Calculated properties

K2U2Se5 (potassium uranium selenide) (No. 64) | r²SCAN+rVV10 | local magnetic moment on U 2.00 Bohr magnetons
ordered CaGa3.5Al0.5 (No. 115) | r2SCAN meta-GGA | Bader volume averaged over Ca sites 14.8 Å³ | Bader volume averaged over Ga sites 22.1 Å³ | Bader volume averaged over Al sites 13.5 Å³
BaY2PtO5 (barium yttrium platinum oxide) (No. 127) | GW (G₀W₀@r²SCAN) | calculated direct gap Eg^dir 4.36 eV | quasiparticle weight at the valence band maximum 0.77 | quasiparticle weight at the conduction band minimum 0.83 | calculated band gap in the presence of spin-orbit coupling 4.12 eV | calculated direct gap Eg,dir with spin-orbit coupling included 4.20 eV
NbS2F2 (No. 2) | HSE06 hybrid DFT | calculated direct gap Eg^dir 2.71 eV | calculated band gap in the presence of spin-orbit coupling 2.63 eV